crystal	space group	case	method	remark	result
Al7BN8	Cm	Mn substitutional on B, chemically ordered alloy, growth conditions giving the lowest formation energy, Δμ(Mn) = -0.43 eV, Δμ(B) = -1.72 eV with respect to elemental Mn and B	r²SCAN with HSE06 band edges	the host itself is unstable; the chemical potentials are unsure; not checked against measurements	formation energy for EF in the middle of the band gap -1.42 eV
MgZn3Se4	P-43m	Nb substitutional on Zn, ordered structure, atoms exchanged with the bulk elements	r²SCAN with HSE06 band edges	not checked against measurements	formation energy for EF in the middle of the band gap 1.43 eV; stable charge state q at midgap EF 1 e
monoclinic arsenic(III) selenide	P21/c	Bi substitutional on Se, Wyckoff site 4e with 2 As neighbors at an average distance of 2.45 Å, chemical potentials set to those of the pure elements	rev-vdW-DF2 with HSE06 band edges	not converged with the cell's size; not checked against measurements	formation energy for EF in the middle of the band gap 0.96 eV; stable charge state q at midgap EF 0.00 e
InAl3P4	P-43m	Be substitutional on Al, ordered structure, atoms exchanged with the bulk elements	rev-vdW-DF2 with HSE06 band edges	not checked against measurements	formation energy for EF in the middle of the band gap 0.87 eV; stable charge state q at midgap EF -1 e
orthorhombic antimony(III) selenide	-	F substitutional on Se, 4c Wyckoff site, 3 Sb neighbors at an average of 2.87 Å, chemical potentials referenced to the elemental phases (Δμi = 0)	r²SCAN+rVV10 with HSE06 band edges	not checked against measurements	formation energy for EF in the middle of the band gap -2.34 eV; stable charge state q at midgap EF 1 e
rock-salt lead sulphide	-	As interstitial defect, Δμi = 0 for all elements, relative to the elemental phases	r²SCAN+rVV10 with HSE06 band edges	a lower state may be missing; not checked against measurements	formation energy for EF in the middle of the band gap 2.79 eV; stable charge state q at midgap EF 1 e
Ga3AlP4	P-43m	Be substitutional on Al, ordered structure, atoms exchanged with the bulk elements	HSE06 hybrid DFT	not checked against measurements	formation energy for EF in the middle of the band gap 0.72 eV; stable charge state q at midgap EF -1 e; formation energy at the VBM for charge state -1 1.86 eV
GaAlSb2	P-4m2	Rh substitutional on Al, ordered structure, atoms exchanged with the bulk elements	r²SCAN+rVV10 with HSE06 band edges	a lower state may be missing; not checked against measurements	formation energy for EF in the middle of the band gap 1.69 eV; stable charge state q at midgap EF 0.00 e
indium gallium zinc oxide	R3m	Co substitutional on In, Δμi = 0 for all elements, relative to the elemental phases	HSE06 hybrid DFT	a hybrid suits this metal reservoir poorly; not checked against measurements	formation energy for EF in the middle of the band gap 1.44 eV; stable charge state q at midgap EF 0.00 e; formation energy at the VBM for charge state +1 0.80 eV; formation energy at the VBM for charge state 0 1.44 eV; formation energy at the VBM for charge state -1 3.49 eV
Al4Sb3As	P-43m	Si substitutional on Al, ordered structure, atoms exchanged with the bulk elements	r²SCAN+rVV10 with HSE06 band edges	not checked against measurements	formation energy for EF in the middle of the band gap 1.19 eV; stable charge state q at midgap EF 1 e
orthorhombic antimony(III) sulfide	-	W substitutional on Sb, Wyckoff 4c, CN = 5 (S), d_avg = 2.70 Å, growth conditions minimizing the formation energy, with μ_W − μ_W(element) = -1.68 eV and μ_Sb − μ_Sb(element) = 0 eV	r²SCAN+rVV10 with HSE06 band edges	not checked against measurements	formation energy for EF in the middle of the band gap 2.16 eV
Ge4Se3S	P-1	Gd substitutional on Ge, ordered alloy, 2i site coordinated by 1 S and 2 Se, average bond length 2.53 Å, elemental reservoirs	rev-vdW-DF2 with HSE06 band edges	not converged with the cell's size; the guest's 4f shell is frozen; not checked against measurements	formation energy for EF in the middle of the band gap -3.22 eV; stable charge state q at midgap EF 1 e
Zn4SeS3	P-43m	H substitutional on S, ordered structure, atoms exchanged with the bulk elements	r²SCAN with HSE06 band edges	not checked against measurements	formation energy for EF in the middle of the band gap 3.13 eV; stable charge state q at midgap EF 1 e
bromellite (beryllia)	-	Ir substitutional on Be, Δμi = 0 for all elements, relative to the elemental phases	rev-vdW-DF2 with HSE06 band edges	not converged with the cell's size; not checked against measurements	formation energy for EF in the middle of the band gap 11.71 eV; stable charge state q at midgap EF 0.00 e
Ge4SeS3	P-1	Si substitutional on Ge, ordered alloy, Wyckoff site 2i with 3 S neighbors at an average distance of 2.44 Å, chemical potentials of the pure elements	HSE06 hybrid DFT	not checked against measurements	formation energy for EF in the middle of the band gap 0.33 eV; stable charge state q at midgap EF 0.00 e; formation energy at the VBM for charge state +2 0.23 eV; formation energy at the VBM for charge state +1 0.23 eV; formation energy at the VBM for charge state 0 0.33 eV
indium(III) antimonide	-	Li substitutional on In, Δμi = 0 for all elements, relative to the elemental phases	HSE06 hybrid DFT	an unsure finite-size correction; not checked against measurements	formation energy for EF in the middle of the band gap 0.86 eV; stable charge state q at midgap EF -2 e; formation energy at the VBM for charge state -2 1.22 eV
In4AsP3	P-43m	Br substitutional on P, ordered structure, atoms exchanged with the bulk elements	HSE06 hybrid DFT	not checked against measurements	formation energy for EF in the middle of the band gap -0.05 eV; stable charge state q at midgap EF 2 e; formation energy at the VBM for charge state +2 -1.20 eV
InAlP2	P-4m2	Pt on Al's site, with the pure elements as reservoirs	HSE06 hybrid DFT	a hybrid suits this metal reservoir poorly; not checked against measurements	formation energy for EF in the middle of the band gap 1.88 eV; stable charge state q at midgap EF -1 e; formation energy at the VBM for charge state +1 1.71 eV; formation energy at the VBM for charge state 0 2.12 eV; formation energy at the VBM for charge state -1 3.01 eV; formation energy at the VBM for charge state -2 4.82 eV
ζ-niobia	-	Co substitutional on Nb, Δμi = 0 for all elements, relative to the elemental phases	rev-vdW-DF2 with HSE06 band edges	not checked against measurements	formation energy for EF in the middle of the band gap 8.06 eV; stable charge state q at midgap EF -2 e
ceria (cerium(IV) oxide)	Fm-3m	K substitutional on Ce, Δμi = 0 for all elements, relative to the elemental phases	HSE06 hybrid DFT	a hybrid suits this metal reservoir poorly; not checked against measurements	formation energy for EF in the middle of the band gap 10.94 eV; stable charge state q at midgap EF -3 e; formation energy at the VBM for charge state +1 10.60 eV; formation energy at the VBM for charge state -1 13.39 eV; formation energy at the VBM for charge state -3 16.38 eV
rhombohedral bismuth triselenide	R-3m	Fe substitutional on Bi, Δμi = 0 for all elements, relative to the elemental phases	r²SCAN+rVV10 with HSE06 band edges	not checked against measurements	formation energy for EF in the middle of the band gap 0.74 eV; stable charge state q at midgap EF 0.00 e
Al2SbAs	P-4m2	P substitutional on Al, ordered structure, atoms exchanged with the bulk elements	HSE06 hybrid DFT	not checked against measurements	formation energy for EF in the middle of the band gap 2.46 eV; stable charge state q at midgap EF 1 e; formation energy at the VBM for charge state +2 1.43 eV; formation energy at the VBM for charge state +1 1.78 eV; formation energy at the VBM for charge state 0 2.49 eV
MgZnSe2	P-4m2	Ge substitutional on Zn, ordered structure, atoms exchanged with the bulk elements	HSE06 hybrid DFT	not checked against measurements	formation energy for EF in the middle of the band gap 2.36 eV; stable charge state q at midgap EF 1 e; formation energy at the VBM for charge state +2 -0.37 eV; formation energy at the VBM for charge state +1 0.89 eV; formation energy at the VBM for charge state 0 2.37 eV
InAl7N8	Cm	Mn interstitial defect, ordered structure, atoms exchanged with the bulk elements	HSE06 hybrid DFT	a lower state may be missing; a hybrid suits this metal reservoir poorly; not checked against measurements	formation energy for EF in the middle of the band gap 3.41 eV; stable charge state q at midgap EF 2 e; formation energy at the VBM for charge state +3 -1.45 eV; formation energy at the VBM for charge state +2 -1.13 eV; formation energy at the VBM for charge state 0 5.90 eV
HZO	P21	Ca substitutional on Hf, ordered structure, atoms exchanged with the bulk elements	r²SCAN with HSE06 band edges	not checked against measurements	formation energy for EF in the middle of the band gap 3.21 eV; stable charge state q at midgap EF -2 e
Al8SbAs7	F-43m	Sn on Al's site, an ordered alloy, on the 16e site with 4 As neighbours at a mean 2.48 Å, with the pure elements as reservoirs	r²SCAN with HSE06 band edges	not checked against measurements	formation energy for EF in the middle of the band gap 1.19 eV; stable charge state q at midgap EF 1 e
C-type lanthanum(III) oxide	-	Hf substitutional on La, 8a site, 6-fold coordinated by O, average neighbour distance 2.45 Å, with elemental reservoirs	rev-vdW-DF2 with HSE06 band edges	a lower state may be missing; not checked against measurements	formation energy for EF in the middle of the band gap -0.50 eV; stable charge state q at midgap EF 1 e
MgZn7Se8	F-43m	Ir on Zn's site, an ordered alloy, on the 4b site with 4 Se neighbours at a mean 2.47 Å, with the pure elements as reservoirs	rev-vdW-DF2 with HSE06 band edges	not checked against measurements	formation energy for EF in the middle of the band gap 3.80 eV; stable charge state q at midgap EF 0.00 e
BiSbTe3	P2/m	Ni substitutional on Bi, ordered structure, atoms exchanged with the bulk elements	r²SCAN+rVV10 with HSE06 band edges	an unsure finite-size correction; not checked against measurements	formation energy for EF in the middle of the band gap 0.86 eV; stable charge state q at midgap EF -1 e
1T-hafnium disulphide	P-3m1	Pt substitutional on Hf, Δμi = 0 for all elements, relative to the elemental phases	rev-vdW-DF2 with HSE06 band edges	not checked against measurements	formation energy for EF in the middle of the band gap 4.49 eV; stable charge state q at midgap EF 0.00 e
cristobalite-like germanium diselenide	I-42d	Sr substitutional on Ge, Δμi = 0 for all elements, relative to the elemental phases	rev-vdW-DF2 with HSE06 band edges	not converged with the cell's size; not checked against measurements	formation energy for EF in the middle of the band gap -1.36 eV; stable charge state q at midgap EF 0.00 e
rhombohedral BaTiO3	R3m	Co on Ba's site, with the pure elements as reservoirs	HSE06 hybrid DFT	a hybrid suits this metal reservoir poorly; not checked against measurements	formation energy for EF in the middle of the band gap 4.74 eV; stable charge state q at midgap EF 0.00 e; formation energy at the VBM for charge state +3 1.33 eV; formation energy at the VBM for charge state 0 4.74 eV; formation energy at the VBM for charge state -1 8.60 eV